Computed values

r²SCAN gives a Co interstitial in Zn4SeS3 (space group P-43m, no. 215) (ordered phase of the alloy) a d_min(Co–S), q = +2 of 2.31 Å and a d_min(Co–S), q = 0 of 2.21 Å.